Within r2SCAN+rVV10, the reaction Y-O + HCl → Y-Cl + H-O of one molecule with one Y-O bond in amorphous Y2O3 (at one 2.16 Å bond picked as typical, with the attacked Y bonded to 5 O, and the leaving O to 4 Y at angles of 103°, 116° and 137° to the bond) (remark: this method missed its lab check on reaction energies; a learned potential made the glass; other bonds change too; the search is unsure in glasses with a metal; the molecule falls apart with no barrier; the attacked bond doesn't fully break; includes a lasting rearrangement of the glass) is found to have a reaction energy (from the free gas and the empty glass, negative if favourable) of -0.38 eV.
Within rev-vdW-DF2, Al(CH₃)₃* → Al(CH₃)₂* + CH₃* on F-precovered, Al-terminated RuAl(100) (14.9 F/nm²) (surface cell area 1.07 nm²) (remark: this method puts whole depositions too far uphill; the surface itself rearranges) is found to have a reaction energy (each species adsorbed separately) of -0.66 eV.
the bond-breaking step CH₃CH₂OH* → CH₃CH₂O* + H* on oxygen-precovered ruthenium (0001), 9.8 O nm⁻² (surface cell area 1.02 nm²) was studied in rev-vdW-DF2 (remark: not checked against measurements), where its reaction energy (each species adsorbed separately) equals 0.37 eV.
the reaction cyclo[CH2CH2CH2CHCHCH]* → chd* + H* on Mo/Si-terminated tetragonal MoSi2(110) (chd: 1,3-cyclohexadiene) was studied in RPBE//rev-vdW-DF2 (remark: not checked against measurements), where its reaction energy (each species adsorbed separately) equals 0.09 eV.
Within rev-vdW-DF2, the reaction Al(CH3)2ClI* → Al(CH3)ClI* + CH3* on Al/Cu-terminated η2-CuAl(001) (axes b < c < a) (remark: this method puts whole depositions too far uphill) is found to have a reaction energy (each species adsorbed separately) of -0.55 eV.
the reaction HCHO* → CH2* + O* on Ir(111) precovered with 2.5 Me-amd per nm² (1.61 nm² cell, Me-amd: N,N'-dimethylacetamidinate) was studied in RPBE//rev-vdW-DF2 (remark: not checked against measurements), where its reaction energy (each species adsorbed separately) equals -0.02 eV.
Within RPBE//r2SCAN+rVV10, the etch step (*Si)SiCl3 → *SiCl + SiCl2(g) (SiCl2 leaving; once the site has reacted with 2 Cl2) on (100) surface of Si₀.₅Ge₀.₅ in the 2×1 reconstruction with one Cl at each end of every dimer (the Si atom with initial neighbours Cl 2.05 Å, Cl 2.05 Å, Cl 2.06 Å, Si 2.46 Å, cleaving both its 2.06 Å and its 2.46 Å bond, 1.22 nm² slab cell) (remark: not checked against measurements; includes the strain of a crowded layer; may include the relief of strain in an etched pit; one random arrangement of the alloy) is found to have a reaction energy (to the adsorbed products, before desorption) of 0.10 eV.
the reaction CHNH2* → CNH2* + H* on Al-terminated Ni2Al3(10-11) was studied in RPBE//rev-vdW-DF2 (remark: not checked against measurements), where its reaction energy (each species adsorbed separately) equals 0.17 eV.
Within rev-vdW-DF2//r2SCAN+rVV10, the etch step *AsH2 + *AsH → *As + AsH3(g) (AsH3 forming from AsH2 and a neighbouring AsH; once the site has reacted with 3 HCl) on bare In0.5Ga0.5As(110) (1.46 nm² cell) (remark: not checked against measurements; the alloy is an ordered stand-in; the initial surface may have a lower form; the product's form varies between like surfaces) is found to have a reaction energy (to the adsorbed products, before desorption) of 0.57 eV.
Within rev-vdW-DF2//r2SCAN+rVV10, the ligand transfer F* + BBr3 → Br* + BFBr2, which hands Br to a top Al atom (originally bonded to 5 F) on α-AlF3(01-12) at its fivefold site (1.92 nm² cell) (remark: not checked against measurements; the ligand ends on another atom) is found to have a reaction energy (from the most strongly bound state found to the separated products) of 0.97 eV.
the reaction cyclo[C(CH)CHCHCHCH]* → CHCHCHCHCCH* on Hf/N-terminated HfN(100) was studied in optB88-vdW//rev-vdW-DF2 (remark: not checked against measurements), where its reaction energy (each species adsorbed separately) equals 0.68 eV.
Within optB88-vdW//rev-vdW-DF2, SiCl₂N(CH₃)₂(ads) → SiClN(CH₃)₂(ads) + Cl(ads) on Si-terminated Mo₅Si₃(110) (remark: not checked against measurements) is found to have a reaction energy (each species adsorbed separately) of -0.49 eV.
Within rev-vdW-DF2, the dissociation of adsorbed SiBr₂N(CH₃)₂ to adsorbed N(CH₃)₂ and SiBr₂ on Si-terminated HfSi(210) (lattice constants b < c < a) (remark: not checked against measurements; a bond is so stretched that an adsorbate may be little more than its pieces) is found to have a reaction energy (each species adsorbed separately) of -0.12 eV.
The etch step COF2(g) → COF (on 1 P) + F (on 1 In) (COF2 breaking its C-F bond) on clean (110) surface of InP (1.47 nm² surface cell) was studied in ωB97M-V//r2SCAN+rVV10 (remark: not checked against measurements), where its reaction energy (from the separated reactants to the product) equals -1.03 eV.
The etch step *TaOF + *F → TaOF2(g) (the Ta is an adatom, and takes F from the terrace) on Ta(110) with 7.3×10¹⁴ cm⁻² F adsorbed on the terrace (1.23 nm² surface cell) was studied in RPBE//r2SCAN+rVV10 (remark: not checked against measurements), where its reaction energy (to the adsorbed products, before desorption) equals 0.18 eV.
Within RPBE//r2SCAN+rVV10, the reaction OMe* → O* + CH3* (ligand's decomposition on a metal; following MeOH → OMe* + H) on Al(111) clean surface (1.10 nm² surface cell) (remark: not checked against measurements) is found to have a reaction energy of -1.78 eV.
Within rev-vdW-DF2//r2SCAN+rVV10, the reaction Ga(CH3)3(g) → Ga(CH3)2* + CH3* (dissociative adsorption) at two atoms of one trimer (bare As and bare As) on clean InAs(111)B-(2×2) surface (1.92 nm² surface cell) (remark: not checked against measurements; other bonds change too) is found to have a reaction energy (from the separated reactants to the product) of 0.33 eV.
The reaction CH2CH(CH3)2* → H* + CH2C(CH3)2(g) (β-hydride elimination; the group's β H atom goes to a surface Ge atom that is two bonds from its site) at the two atoms of one dimer (Ge-CH2CH(CH3)2 and Ge-H) on otherwise clean Ge(001)-(2×1) surface (2.56 nm² surface cell) was studied in r2SCAN+rVV10 (remark: not checked against measurements), where its reaction energy (to the separated products) equals 1.79 eV, its reaction energy (to the adsorbed products, before desorption) equals 0.77 eV and its desorption energy of the gaseous product equals 1.01 eV.
Within rev-vdW-DF2, the reaction Al(CH3)(Cp)* → Al(CH3)* + (Cp)* on Al-terminated D023-ZrAl3(110) (remark: this method puts whole depositions too far uphill) is found to have a reaction energy (each species adsorbed separately) of -0.25 eV.
Within RPBE//rev-vdW-DF2, CF₂CCHCCF* → CCCHCCF₂* + F* on Al/Cu-terminated θ-CuAl₂(101) (remark: not checked against measurements) is found to have a reaction energy (each species adsorbed separately) of -1.80 eV.
The etch step *ZnCl + HCl(g) → *ZnCl-Cl + H (on 1 O), where Cl is shared with Zn (HCl splitting its H-Cl bond; once the site has reacted with 1 HCl) on bare (10-10) surface of wurtzite ZnO (1.34 nm² surface cell) was studied in HSE06-D3(BJ)//r2SCAN+rVV10 (remark: not checked against measurements), where its reaction energy (from the separated reactants to the product) equals -2.04 eV.
The etch step CCl4(g) → CCl3 (on 3 Ni) + Cl (on 3 Ni), where the CCl3 is held only through its Cl, with no bond from its C to the surface (CCl4 breaking its C-Cl bond) on clean Ni(111) surface (0.83 nm² surface cell) was studied in rev-vdW-DF2//r2SCAN+rVV10 (remark: not checked against measurements; a far lower form of the product probably exists), where its reaction energy (from the separated reactants to the product) equals -1.76 eV.
Within RPBE//r2SCAN+rVV10, the reaction O-H* + V(NEtMe)4 → O-V(NEtMe)3* + HNEtMe (first ligand exchange) on SiO₂(101) surface (α-cristobalite) bearing 4.9 OH/nm² as single silanols (1.63 nm² surface cell) (remark: not checked against measurements; other bonds change too) is found to have a reaction energy (from the separated reactants to the separated products) of -0.30 eV, a reaction energy (from the separated reactants to the adsorbed products, before desorption) of 0.48 eV and a desorption energy of the gaseous product of -0.78 eV.
Within r2SCAN on r2SCAN+rVV10 geometries, the reaction Si-O + HCl → Si-Cl + H-O of one molecule with one Si-O bond in amorphous Si4O5N2 (at one 1.62 Å bond picked as typical, with the attacked Si bonded to 3 O and 1 N, and the leaving O to 2 Si at an angle of 124° to the bond) (remark: the same calculation in r2SCAN+rVV10 missed its lab check on reaction energies; a learned potential made the glass; the attacked bond doesn't fully break) is found to have a reaction energy (from the free gas and the empty glass, negative if favourable) of 1.87 eV.